Relaxed structures from a DFT study of interstitial H in amorphous In-Sn-Zn oxide (In:Sn:Zn = 1:1:1)

They can include metastable forms and reference structures, such as a clean host or a free molecule. Learned potentials proposed many of the starting structures, and made any amorphous part.

A periodic cell (HIn20O90Sn20Zn20, charge +1), relaxed in r2SCAN:
151
Lattice="12.4666 0 0 0 12.4666 0 0 0 12.4666" pbc="T T T"
Sn 5.614 3.121 0.033
In 2.643 8.182 0.029
In 11.908 2.124 0.068
O 4.308 9.336 0.055
O 7.176 9.661 0.247
O 12.196 10.867 0.166
Zn 0.895 5.467 0.312
Sn 10.193 11.022 0.303
O 11.429 5.395 0.559
O 8.947 6.676 0.631
O 5.7 12.146 0.736
Sn 10.935 7.363 0.789
Zn 1.268 11.826 0.803
O 4.056 2.108 0.914
O 5.246 4.885 1.031
O 0.519 7.74 1.076
Zn 2.186 2.583 1.197
Zn 7.844 8.136 1.238
In 8.788 1.482 1.255
O 10.443 2.726 1.398
O 10.153 9.251 1.362
O 8.657 11.787 1.366
O 6.729 2.227 1.527
O 0.83 1.169 1.573
O 1.718 4.421 1.748
Zn 3.46 5.52 1.729
O 1.981 10.322 1.932
Sn 6.802 10.824 1.907
Zn 6.806 5.42 2.011
O 3.068 7.518 2.133
In 10.285 4.647 2.173
Sn 5.27 1.03 2.346
O 6.473 7.201 2.503
Zn 4.784 8.211 2.595
O 8.22 4.432 2.685
O 4.97 10.103 2.658
O 10.575 6.713 2.757
Sn 1.331 8.449 2.778
O 3.499 0.361 2.881
O 7.825 9.414 2.934
Zn 9.759 9.761 3.283
O 8.792 1.423 3.42
Sn 3.265 10.955 3.41
O 6.454 12.178 3.465
O 11.856 4.054 3.554
In 0.697 1.151 3.724
O 5.379 2.547 3.741
Sn 1.303 4.71 3.719
O 12.093 9.132 3.733
O 11.548 12.297 3.657
O 3.349 4.991 3.797
O 0.809 6.691 3.833
O 2.034 2.743 3.984
In 7.566 2.993 4.044
O 2.483 9.224 4.276
In 7.193 7.977 4.382
Sn 11.363 7.321 4.492
O 1.656 11.9 4.592
Sn 10 0.544 4.716
O 4.986 7.963 4.696
Zn 12.413 10.815 4.739
O 9.61 8.299 4.807
O 9.456 11.082 4.756
Sn 3.845 3.083 4.856
Zn 4.186 6.23 5.04
O 9.393 3.488 5.187
O 4.281 10.976 5.318
Zn 6.32 11.273 5.292
O 11.793 1.842 5.477
Sn 11.305 3.907 5.497
O 10.717 5.856 5.705
H 1.102 7.599 5.695
O 0.814 4.537 5.797
O 7.163 6.457 5.872
Sn 3.715 9.051 5.888
O 7.185 9.46 5.94
O 4.589 4.573 5.979
O 6.969 3.025 6.054
O 0.279 7.675 6.213
O 3.579 1.726 6.296
In 9.343 9.683 6.349
In 2.724 12.21 6.418
O 9.164 0.975 6.497
Zn 9.01 6.133 6.537
O 3.141 7.14 6.467
O 11.812 10.376 6.556
O 2.261 10.056 6.912
Sn 8.79 2.923 7.072
Sn 6.236 4.679 7.107
O 6.442 11.857 7.236
O 10.768 3.467 7.522
In 1.056 5.63 7.536
In 6.822 8.017 7.548
O 1.105 0.377 7.655
In 12.25 1.919 7.715
O 8.173 4.762 7.716
O 8.972 7.832 7.688
O 4.77 9.05 7.688
Sn 0.679 9.169 7.679
Zn 8.118 0.056 7.942
O 9.284 10.867 8.018
Zn 4.146 2.12 8.104
O 5.612 6.363 8.126
O 3.784 12.034 8.315
O 5.536 3.345 8.439
In 11.276 11.33 8.389
Sn 3.698 7.046 8.456
O 1.685 7.609 8.526
Sn 5.394 10.844 8.574
O 0.667 3.549 8.714
O 2.804 5.204 8.72
O 11.876 6.163 8.687
O 11.489 9.038 8.82
O 8.326 2.087 8.873
O 10.983 0.769 9.036
In 10.283 7.414 9.29
O 6.903 9.362 9.265
O 0.66 10.807 9.343
In 2.069 12.327 9.527
O 2.86 1.902 9.57
In 11.333 4.433 9.735
Zn 6.732 2.79 9.82
Zn 8.525 10.317 9.8
O 9.565 5.62 10.04
O 8.105 12.209 10.027
Sn 2.132 3.778 10.185
Zn 0.737 6.98 10.254
O 4.245 7.591 10.266
Sn 9.523 1.272 10.429
O 5.374 11.089 10.553
O 10.78 2.83 10.843
O 0.74 5.146 10.843
O 1.481 8.619 10.929
In 12.196 9.647 10.939
O 10.089 10.328 10.898
O 5.498 1.681 11.037
O 3.943 3.922 11.146
O 6.738 4.233 11.221
In 5.864 8.937 11.181
O 11.234 7.731 11.251
Zn 6.704 0.162 11.386
Zn 3.549 1.474 11.432
In 8.146 5.734 11.44
In 4.765 5.83 11.372
O 6.51 6.987 11.628
O 2.587 12.202 11.655
O 8.085 1.743 11.753
O 1.381 2.62 11.783
O 10.503 0.499 12.132
Zn 4.169 11.2 12.205
O 2.891 6.134 12.351

A periodic cell (HIn20O90Sn20Zn20, charge +1), relaxed in HSE06:
151
Lattice="12.4666 0 0 0 12.4666 0 0 0 12.4666" pbc="T T T"
Sn 5.617 3.125 0.041
In 11.894 2.102 0.07
In 2.617 8.188 0.053
O 12.189 10.87 0.149
Zn 0.883 5.462 0.328
O 7.136 9.648 0.259
Sn 10.195 11.017 0.289
O 11.416 5.411 0.569
O 8.943 6.7 0.617
O 5.702 12.149 0.733
Sn 10.929 7.372 0.796
Zn 1.264 11.818 0.802
O 4.06 2.112 0.906
O 5.239 4.875 1.037
O 0.51 7.749 1.102
Zn 2.179 2.58 1.184
Zn 7.822 8.134 1.25
In 8.784 1.473 1.253
O 8.659 11.78 1.341
O 10.43 2.727 1.38
O 10.165 9.264 1.366
O 6.725 2.216 1.514
O 0.824 1.166 1.582
Zn 3.447 5.521 1.739
O 1.715 4.418 1.765
Sn 6.792 10.823 1.899
Zn 6.797 5.411 2.033
O 1.974 10.321 1.952
O 3.063 7.529 2.14
In 10.29 4.643 2.173
Sn 5.273 1.024 2.335
O 6.472 7.193 2.527
Zn 4.777 8.215 2.632
O 4.956 10.109 2.634
O 8.225 4.417 2.684
O 10.577 6.711 2.754
Sn 1.334 8.447 2.797
O 3.514 0.348 2.87
O 7.808 9.42 2.939
Zn 9.742 9.761 3.285
O 8.805 1.413 3.42
Sn 3.267 10.955 3.411
O 6.448 12.171 3.445
O 11.855 4.062 3.561
In 0.712 1.146 3.733
O 5.382 2.531 3.737
Sn 1.299 4.704 3.731
O 11.563 12.312 3.691
O 3.334 4.984 3.813
O 0.809 6.682 3.841
O 12.116 9.117 3.755
O 2.031 2.745 4.007
In 7.588 2.982 4.046
O 2.503 9.227 4.273
In 7.183 7.982 4.389
Sn 11.367 7.315 4.483
O 1.674 11.909 4.603
Sn 10.009 0.55 4.722
O 4.983 7.969 4.71
Sn 3.855 3.079 4.842
O 9.63 8.304 4.813
Zn 12.42 10.813 4.752
O 9.485 11.088 4.77
Zn 4.174 6.229 5.055
O 9.405 3.474 5.185
O 4.275 10.975 5.315
Zn 6.304 11.279 5.296
O 11.792 1.848 5.484
Sn 11.305 3.902 5.496
O 10.72 5.851 5.686
H 1.093 7.575 5.705
O 0.798 4.542 5.806
O 7.179 6.469 5.866
Sn 3.714 9.058 5.896
O 7.196 9.452 5.94
O 6.992 3.04 6.042
O 4.622 4.559 5.952
O 0.275 7.667 6.218
O 3.588 1.738 6.29
In 9.336 9.68 6.342
In 2.73 12.216 6.428
O 9.155 0.986 6.483
Zn 9.023 6.152 6.538
O 3.146 7.154 6.472
O 11.839 10.374 6.577
O 2.254 10.044 6.909
Sn 8.8 2.928 7.069
Sn 6.259 4.691 7.081
O 6.446 11.841 7.248
O 10.77 3.463 7.507
In 6.822 8.022 7.548
In 1.024 5.606 7.553
O 1.127 0.41 7.665
In 12.241 1.92 7.722
O 8.182 4.764 7.695
O 8.971 7.836 7.71
O 4.784 9.066 7.672
Sn 0.684 9.153 7.675
Zn 8.132 0.052 7.93
O 9.305 10.854 8.006
Zn 4.125 2.208 8.09
O 5.604 6.369 8.069
O 3.768 11.989 8.314
O 5.558 3.381 8.424
Sn 3.689 7.004 8.439
In 11.286 11.316 8.392
O 1.683 7.591 8.52
Sn 5.39 10.834 8.568
O 0.643 3.541 8.74
O 2.779 5.181 8.699
O 11.863 6.146 8.703
O 11.513 9.021 8.83
O 8.344 2.112 8.873
O 10.969 0.756 9.011
In 10.291 7.413 9.299
O 6.893 9.35 9.271
O 0.654 10.818 9.348
In 2.075 12.326 9.52
O 2.86 1.918 9.565
Zn 6.745 2.826 9.816
In 11.327 4.439 9.772
Zn 8.52 10.328 9.784
O 8.123 12.224 10
O 9.564 5.637 10.065
Sn 2.112 3.771 10.195
O 4.253 7.547 10.227
Zn 0.743 6.982 10.252
Sn 9.529 1.27 10.418
O 5.399 11.097 10.534
O 10.791 2.813 10.834
O 0.744 5.149 10.852
O 1.469 8.613 10.947
In 12.195 9.644 10.935
O 10.077 10.31 10.904
O 5.515 1.709 11.037
O 3.923 3.938 11.142
In 5.851 8.926 11.173
O 6.758 4.23 11.256
O 11.227 7.741 11.264
Zn 6.714 0.177 11.369
Zn 3.571 1.484 11.412
In 4.739 5.834 11.393
In 8.132 5.756 11.443
O 6.485 6.979 11.623
O 2.597 12.218 11.633
O 8.107 1.718 11.753
O 1.352 2.629 11.788
O 10.516 0.486 12.108
Zn 4.183 11.205 12.178
O 2.887 6.152 12.368
O 4.273 9.336 12.458

A periodic cell (HIn20O90Sn20Zn20, charge -1), relaxed in r2SCAN:
151
Lattice="12.4666 0 0 0 12.4666 0 0 0 12.4666" pbc="T T T"
O 4.426 9.444 0.023
Sn 5.598 3.121 0.103
O 11.351 5.36 0.323
O 7.224 9.621 0.324
O 12.219 10.792 0.32
Sn 10.23 11.001 0.326
Zn 0.99 5.681 0.377
O 8.933 6.69 0.634
Zn 1.367 11.76 0.746
Sn 10.92 7.382 0.759
O 5.794 12.145 0.763
O 4.087 2.037 1.003
O 0.531 7.607 1.031
In 8.796 1.478 1.185
Zn 2.23 2.616 1.179
O 10.453 2.737 1.188
O 5.29 4.757 1.246
O 8.682 11.793 1.319
Zn 7.904 8.149 1.353
O 10.145 9.21 1.385
O 0.892 1.123 1.471
O 6.768 2.177 1.53
O 1.771 4.479 1.679
Zn 3.551 5.532 1.656
O 2.023 10.26 1.927
Sn 6.838 10.81 1.948
In 10.287 4.601 2.078
Zn 6.845 5.401 2.084
O 3.148 7.521 2.055
Sn 5.288 0.981 2.374
O 6.561 7.179 2.586
Zn 4.857 8.171 2.62
O 8.269 4.358 2.651
O 10.674 6.615 2.67
Sn 1.403 8.373 2.725
O 5.01 10.068 2.681
O 3.52 0.291 2.913
O 7.865 9.43 3.003
O 8.823 1.366 3.319
Zn 9.829 9.697 3.293
O 11.88 3.977 3.381
Sn 3.293 10.892 3.415
O 11.518 12.141 3.4
O 6.471 12.143 3.529
In 0.668 1.068 3.571
Sn 1.316 4.66 3.653
O 0.851 6.622 3.74
O 12.148 9.021 3.66
O 5.394 2.497 3.759
O 2.058 2.694 3.798
O 3.355 4.983 3.816
In 7.572 2.904 4.01
O 2.519 9.177 4.283
Sn 11.432 7.21 4.467
In 7.265 7.965 4.458
Sn 10.041 0.479 4.603
Zn 12.359 10.756 4.566
O 1.608 11.856 4.554
O 5.045 7.97 4.694
Sn 3.831 3.128 4.793
O 9.675 8.219 4.753
O 9.575 11.007 4.752
Zn 4.237 6.23 5.043
O 11.714 1.673 5.099
O 9.379 3.347 5.101
Sn 11.316 3.685 5.315
O 4.251 10.989 5.361
Zn 6.315 11.224 5.415
O 10.709 5.65 5.551
O 0.78 4.411 5.685
O 7.234 6.441 5.932
Sn 3.765 9.052 5.901
O 6.991 3.004 6.036
O 4.661 4.575 5.957
O 7.304 9.449 5.994
O 3.422 1.836 6.228
O 12.461 7.421 6.252
In 9.487 9.624 6.343
O 9.056 0.864 6.373
O 11.879 10.288 6.435
In 2.557 12.33 6.359
Zn 9.105 6.047 6.535
O 3.266 7.163 6.483
Sn 8.837 2.817 7.017
O 2.265 9.999 7.014
Sn 6.299 4.656 7.114
O 10.875 3.324 7.296
In 0.51 5.61 7.389
Sn 0.663 8.88 7.367
O 6.398 11.697 7.4
O 9.156 7.794 7.588
In 6.942 8.026 7.647
O 0.913 0.401 7.676
O 8.264 4.676 7.69
O 4.917 9.06 7.652
Zn 8.16 12.372 7.92
O 9.485 10.819 8.025
O 3.767 -0.001 8.128
Zn 4.135 2.079 8.054
O 5.701 6.347 8.172
In 11.54 11.418 8.245
In 12.288 2.14 8.269
O 5.542 3.299 8.418
Sn 3.739 7.04 8.441
O 1.636 7.309 8.394
O 0.981 3.813 8.565
Sn 4.994 10.921 8.618
O 8.316 2.067 8.837
O 11.779 9.112 8.839
O 10.826 0.788 8.852
O 11.705 6.11 8.942
O 3.364 5.264 9.33
In 10.257 7.589 9.336
H 3.43 10.443 9.467
O 2.804 1.96 9.575
O 7.376 8.847 9.566
In 2.143 12.321 9.554
Zn 6.738 2.769 9.823
Zn 8.625 10.297 9.791
O 0.382 11.399 9.878
O 8.246 12.186 10.035
Sn 2.174 3.838 10.241
O 9.391 5.822 10.169
Zn 0.777 7.032 10.173
O 4.277 7.76 10.203
Sn 9.57 1.294 10.348
O 5.681 11.088 10.507
O 11.066 2.795 10.579
In 11.2 4.865 10.645
O 0.844 5.242 10.939
O 1.539 8.659 10.862
In 12.266 9.72 10.963
O 10.119 10.175 10.998
O 5.554 1.661 11.08
In 4.671 5.714 11.055
O 6.604 4.272 11.183
O 11.309 7.723 11.238
In 5.988 8.916 11.183
Zn 6.803 0.166 11.32
Zn 3.569 1.562 11.428
O 3.861 3.747 11.458
In 7.905 5.886 11.475
O 8.174 1.862 11.668
O 2.72 12.241 11.693
O 1.368 2.641 11.77
O 6.22 6.926 11.857
O 10.543 0.462 12.032
Zn 4.34 11.282 12.114
O 3.015 6.169 12.292
In 2.872 8.209 12.302
In 11.973 1.99 12.458

A periodic cell (HIn20O90Sn20Zn20, charge -1), relaxed in HSE06:
151
Lattice="12.4666 0 0 0 12.4666 0 0 0 12.4666" pbc="T T T"
In 11.945 2.004 0.022
Sn 5.591 3.124 0.115
O 11.328 5.367 0.34
O 7.186 9.611 0.328
O 12.222 10.802 0.264
Sn 10.241 11.004 0.31
Zn 0.972 5.685 0.396
O 8.92 6.701 0.639
Zn 1.362 11.762 0.744
Sn 10.906 7.39 0.768
O 5.788 12.147 0.772
O 4.087 2.038 1.004
O 0.51 7.603 1.056
In 8.785 1.461 1.205
Zn 2.22 2.614 1.16
O 10.433 2.724 1.239
O 5.287 4.753 1.256
O 8.692 11.779 1.307
Zn 7.875 8.147 1.357
O 10.165 9.229 1.385
O 0.879 1.128 1.488
O 6.76 2.175 1.529
Zn 3.541 5.528 1.65
O 1.771 4.479 1.697
O 2.011 10.263 1.942
Sn 6.825 10.809 1.936
O 3.134 7.527 2.044
In 10.278 4.606 2.09
Zn 6.831 5.391 2.123
Sn 5.289 0.976 2.369
O 6.549 7.178 2.6
Zn 4.837 8.174 2.642
O 8.266 4.354 2.679
O 10.669 6.622 2.672
Sn 1.401 8.371 2.73
O 4.996 10.069 2.66
O 3.534 0.278 2.911
O 7.849 9.435 2.998
O 8.813 1.345 3.345
Zn 9.806 9.712 3.297
O 11.881 4.002 3.384
Sn 3.294 10.888 3.412
O 11.533 12.153 3.446
O 6.46 12.132 3.51
In 0.676 1.067 3.588
Sn 1.317 4.661 3.666
O 0.851 6.618 3.744
O 12.174 9.015 3.68
O 5.397 2.481 3.764
O 2.049 2.698 3.835
O 3.343 4.971 3.84
In 7.582 2.892 4.026
O 2.535 9.173 4.271
Sn 11.439 7.215 4.463
In 7.242 7.983 4.455
Sn 10.051 0.49 4.621
Zn 12.379 10.753 4.59
O 1.628 11.867 4.563
O 5.03 7.972 4.699
Sn 3.84 3.12 4.786
O 9.696 8.236 4.758
O 9.588 11.024 4.774
O 11.714 1.699 5.098
O 9.386 3.333 5.108
Zn 4.237 6.221 5.063
Sn 11.306 3.707 5.301
O 4.239 10.979 5.356
Zn 6.3 11.22 5.413
O 10.689 5.66 5.517
O 0.757 4.425 5.693
O 4.695 4.555 5.936
O 7.227 6.468 5.916
Sn 3.754 9.046 5.907
O 7.016 3.001 6.043
O 7.313 9.451 5.984
O 3.448 1.835 6.222
O 12.448 7.41 6.263
In 9.481 9.62 6.341
O 9.099 0.886 6.405
In 2.593 12.332 6.351
Zn 9.092 6.079 6.508
O 3.273 7.159 6.494
O 11.899 10.288 6.46
Sn 8.855 2.837 7.028
O 2.256 9.955 7.009
Sn 6.308 4.647 7.11
O 10.889 3.337 7.28
In 0.502 5.602 7.401
Sn 0.654 8.862 7.379
O 6.394 11.703 7.393
O 0.945 0.416 7.643
O 9.135 7.804 7.607
In 6.924 8.03 7.634
O 4.934 9.072 7.616
O 8.264 4.695 7.657
Zn 8.169 12.362 7.898
O 9.514 10.819 8.008
Zn 4.14 2.085 8.058
O 5.691 6.338 8.136
O 3.761 12.444 8.135
In 12.329 2.137 8.155
In 11.542 11.432 8.231
O 5.566 3.298 8.412
Sn 3.732 7.004 8.435
O 1.631 7.278 8.386
O 0.978 3.803 8.575
Sn 5.015 10.91 8.615
O 11.767 9.051 8.837
O 10.921 0.815 8.906
O 8.376 2.15 8.871
O 11.7 6.073 8.955
O 3.355 5.244 9.338
In 10.267 7.551 9.322
O 7.309 8.918 9.524
H 3.501 10.384 9.454
In 2.142 12.341 9.541
O 2.803 1.966 9.577
Zn 6.759 2.801 9.833
Zn 8.624 10.313 9.773
O 0.45 11.292 9.773
O 8.275 12.221 9.966
O 9.383 5.828 10.189
Zn 0.776 7.01 10.169
O 4.27 7.737 10.171
Sn 2.155 3.829 10.256
Sn 9.594 1.31 10.351
O 5.701 11.125 10.499
O 10.997 2.827 10.682
In 11.185 4.868 10.673
O 1.509 8.625 10.892
In 12.25 9.699 10.936
O 0.833 5.227 10.957
O 10.11 10.187 10.992
O 5.563 1.689 11.085
In 4.652 5.716 11.057
O 6.622 4.267 11.226
In 5.972 8.92 11.165
Zn 6.828 0.192 11.287
O 11.275 7.724 11.252
Zn 3.591 1.565 11.415
O 3.851 3.753 11.465
In 7.903 5.886 11.491
O 8.181 1.791 11.687
O 2.72 12.25 11.661
O 1.34 2.638 11.773
O 6.215 6.926 11.8
O 10.561 0.457 12.028
Zn 4.356 11.297 12.085
O 3.014 6.178 12.292
In 2.861 8.207 12.305
O 4.399 9.45 12.43

A periodic cell (HIn20O90Sn20Zn20, charge +1), relaxed in r2SCAN:
151
Lattice="12.4666 0 0 0 12.4666 0 0 0 12.4666" pbc="T T T"
Sn 5.596 3.143 0.119
O 4.409 9.371 0.124
O 11.348 5.361 0.335
O 7.208 9.662 0.266
O 12.127 10.797 0.305
Sn 10.125 10.992 0.274
Zn 0.988 5.643 0.4
O 8.922 6.677 0.693
Zn 1.258 11.787 0.75
Sn 10.902 7.379 0.776
O 5.682 12.101 0.767
O 4.093 2.045 1.007
In 8.803 1.551 1.09
Zn 2.237 2.593 1.092
O 0.505 7.558 1.075
O 10.525 2.724 1.21
O 5.33 4.793 1.242
Zn 7.883 8.182 1.305
O 8.609 11.841 1.267
O 10.099 9.209 1.381
O 0.888 1.147 1.487
O 6.77 2.135 1.476
O 1.801 4.446 1.699
Zn 3.578 5.523 1.665
O 2.001 10.358 1.938
Sn 6.808 10.825 1.931
O 3.102 7.518 2.018
In 10.311 4.582 2.085
Zn 6.878 5.431 2.117
Sn 5.278 1 2.372
O 6.526 7.214 2.541
O 8.281 4.324 2.585
Zn 4.803 8.194 2.578
Sn 1.407 8.485 2.631
O 10.734 6.602 2.702
O 4.997 10.087 2.724
O 3.517 0.333 2.966
O 7.84 9.447 2.969
O 8.867 1.41 3.248
Zn 9.789 9.753 3.28
O 11.925 4.068 3.398
O 11.572 12.078 3.413
Sn 3.289 10.935 3.46
O 6.476 12.172 3.498
In 0.724 1.017 3.594
Sn 1.399 4.532 3.678
O 12.162 8.987 3.659
O 5.437 2.504 3.761
O 3.404 4.923 3.847
O 2.112 2.623 3.938
O 1.006 6.625 3.858
In 7.611 2.903 4.001
O 2.506 9.172 4.241
In 7.207 7.998 4.422
Sn 10.075 0.493 4.515
Sn 11.341 7.257 4.498
Zn 12.389 10.726 4.607
O 1.634 11.838 4.635
H 1.346 6.868 4.746
O 5.01 7.938 4.685
O 9.518 11.045 4.73
O 9.62 8.266 4.781
Sn 3.902 3.043 4.883
O 11.714 1.717 4.998
O 9.386 3.48 5.077
Zn 4.275 6.177 5.076
Sn 11.337 3.712 5.313
Zn 6.308 11.283 5.322
O 4.25 10.966 5.38
O 10.732 5.705 5.634
O 0.804 4.429 5.694
O 7.224 6.473 5.928
Sn 3.721 9.029 5.883
O 7.007 3.055 6.026
O 7.239 9.482 5.967
O 4.625 4.53 6.061
O 0.128 7.403 6.156
O 9.117 0.96 6.254
O 3.585 1.702 6.335
In 9.406 9.696 6.351
O 11.811 10.251 6.439
O 3.226 7.128 6.463
In 2.606 12.229 6.48
Zn 9.086 6.088 6.563
Sn 8.863 2.876 6.978
O 2.197 9.943 6.972
Sn 6.315 4.666 7.158
O 10.9 3.333 7.286
O 6.465 11.873 7.266
In 0.519 5.572 7.421
Sn 0.615 8.853 7.384
In 6.872 8.029 7.571
O 4.812 9.058 7.648
O 0.919 0.43 7.731
O 8.282 4.704 7.722
O 9.06 7.861 7.686
Zn 8.231 0.053 7.771
O 9.439 10.932 8.013
Zn 4.181 2.224 8.095
O 5.678 6.378 8.181
In 11.549 11.431 8.222
O 3.691 11.938 8.313
In 12.237 2.163 8.384
Sn 3.699 7.05 8.436
O 1.607 7.294 8.407
O 5.641 3.329 8.507
Sn 5.377 10.835 8.549
O 1.034 3.787 8.571
O 8.313 1.951 8.726
O 11.725 9.091 8.836
O 10.775 0.756 8.857
O 11.703 6.092 8.945
O 6.952 9.422 9.249
O 3.386 5.259 9.323
In 10.261 7.558 9.364
O 2.904 1.922 9.551
In 2.084 12.381 9.606
Zn 8.591 10.428 9.745
Zn 6.852 2.734 9.903
O 0.362 11.361 9.87
O 9.411 5.804 10.213
Zn 0.756 7.022 10.193
O 4.201 7.806 10.207
Sn 9.538 1.318 10.344
Sn 2.2 3.83 10.251
O 8.146 12.236 10.294
O 11.177 2.762 10.483
O 5.322 11.081 10.533
In 11.213 4.836 10.663
O 1.507 8.667 10.869
O 0.857 5.232 10.957
In 4.733 5.695 10.997
In 12.221 9.71 10.965
O 10.029 10.106 10.964
O 5.636 1.651 11.13
O 6.531 4.319 11.181
In 5.916 8.973 11.168
O 11.312 7.716 11.261
Zn 3.662 1.515 11.403
O 3.871 3.701 11.441
Zn 6.596 12.457 11.397
O 8.355 2.318 11.578
In 7.952 5.772 11.56
O 6.329 6.989 11.605
O 1.37 2.597 11.72
O 2.647 12.263 11.719
O 10.475 0.479 12.031
In 2.903 8.114 12.2
O 3.074 6.091 12.276
Zn 4.133 11.196 12.267
In 11.976 1.967 12.436

A periodic cell (HIn20O90Sn20Zn20, charge +1), relaxed in HSE06:
151
Lattice="12.4666 0 0 0 12.4666 0 0 0 12.4666" pbc="T T T"
Sn 5.593 3.14 0.126
O 4.383 9.389 0.059
O 12.137 10.815 0.246
O 7.174 9.647 0.27
Sn 10.147 10.998 0.27
O 11.322 5.371 0.351
Zn 0.964 5.656 0.427
O 8.904 6.696 0.685
Zn 1.263 11.787 0.749
Sn 10.883 7.39 0.784
O 5.697 12.111 0.754
O 4.097 2.046 1.01
In 8.797 1.539 1.104
Zn 2.232 2.591 1.102
O 0.477 7.555 1.105
O 10.5 2.734 1.22
O 8.614 11.831 1.242
O 5.324 4.778 1.256
Zn 7.849 8.177 1.318
O 10.122 9.233 1.386
O 0.874 1.148 1.502
O 6.766 2.137 1.477
Zn 3.569 5.521 1.649
O 1.802 4.455 1.717
Sn 6.797 10.822 1.913
O 3.092 7.525 2.003
O 1.986 10.36 1.96
In 10.303 4.59 2.1
Zn 6.861 5.419 2.146
Sn 5.284 0.996 2.364
O 8.281 4.331 2.619
O 6.516 7.207 2.564
Zn 4.784 8.193 2.614
Sn 1.411 8.484 2.633
O 10.714 6.613 2.705
O 4.983 10.089 2.689
O 3.535 0.315 2.947
O 7.821 9.45 2.966
O 8.863 1.393 3.265
Zn 9.762 9.763 3.288
O 11.927 4.09 3.402
Sn 3.294 10.931 3.456
O 11.579 12.082 3.454
O 6.469 12.159 3.473
In 0.723 1.015 3.606
Sn 1.398 4.532 3.692
O 12.192 8.974 3.68
O 5.44 2.481 3.772
O 3.392 4.911 3.878
O 1.007 6.617 3.867
O 2.108 2.625 3.95
In 7.624 2.895 4.012
O 2.53 9.169 4.23
In 7.19 8.01 4.427
Sn 10.079 0.499 4.533
Sn 11.345 7.261 4.493
Zn 12.409 10.719 4.623
O 1.654 11.852 4.644
O 5.001 7.945 4.697
O 9.523 11.057 4.747
H 1.321 6.863 4.758
O 9.641 8.282 4.791
Sn 3.908 3.043 4.872
O 11.709 1.735 4.979
O 9.398 3.466 5.081
Zn 4.274 6.173 5.099
Sn 11.336 3.72 5.306
Zn 6.304 11.285 5.321
O 4.247 10.96 5.371
O 10.722 5.708 5.606
O 0.788 4.434 5.702
O 7.219 6.491 5.916
Sn 3.715 9.034 5.89
O 7.033 3.057 6.026
O 4.658 4.513 6.048
O 7.248 9.478 5.966
O 0.119 7.393 6.163
O 9.15 0.969 6.279
O 3.585 1.723 6.333
In 9.401 9.699 6.354
Zn 9.078 6.108 6.536
O 3.242 7.136 6.479
O 11.833 10.249 6.46
In 2.619 12.248 6.476
Sn 8.879 2.884 6.978
O 2.187 9.911 6.961
Sn 6.33 4.661 7.151
O 10.914 3.327 7.274
O 6.478 11.868 7.269
In 0.51 5.562 7.429
Sn 0.613 8.835 7.392
In 6.865 8.031 7.567
O 4.83 9.081 7.628
O 0.935 0.461 7.726
O 8.288 4.712 7.693
O 9.045 7.862 7.697
Zn 8.238 0.067 7.799
O 9.467 10.936 8.002
Zn 4.168 2.272 8.098
O 5.672 6.375 8.148
In 11.561 11.443 8.201
O 3.686 11.919 8.297
In 12.249 2.172 8.369
Sn 3.694 7.017 8.434
O 1.605 7.261 8.397
O 5.665 3.338 8.501
Sn 5.38 10.836 8.531
O 1.031 3.789 8.596
O 8.361 1.99 8.737
O 11.716 9.02 8.828
O 10.841 0.753 8.914
O 11.7 6.053 8.96
O 6.95 9.418 9.245
O 3.388 5.24 9.334
In 10.261 7.513 9.347
O 2.893 1.932 9.553
In 2.091 12.381 9.588
Zn 8.601 10.43 9.729
O 0.442 11.239 9.757
Zn 6.869 2.752 9.913
O 9.406 5.788 10.225
Zn 0.741 7 10.181
O 4.19 7.797 10.175
O 8.157 12.256 10.227
Sn 2.185 3.83 10.277
Sn 9.557 1.322 10.354
O 11.155 2.777 10.521
O 5.346 11.098 10.501
In 11.204 4.834 10.695
O 1.466 8.619 10.905
In 12.202 9.69 10.936
O 0.848 5.224 10.985
In 4.728 5.685 10.996
O 10.032 10.137 10.965
O 5.635 1.671 11.132
In 5.906 8.979 11.148
O 6.542 4.325 11.216
O 11.261 7.72 11.272
Zn 6.618 0.02 11.364
Zn 3.664 1.529 11.395
O 3.864 3.702 11.448
O 8.34 2.255 11.591
In 7.941 5.806 11.552
O 6.313 6.992 11.556
O 1.351 2.602 11.738
O 2.646 12.273 11.69
O 10.488 0.485 12.038
In 2.91 8.108 12.177
Zn 4.156 11.224 12.232
O 3.088 6.099 12.267
In 11.96 1.982 12.46
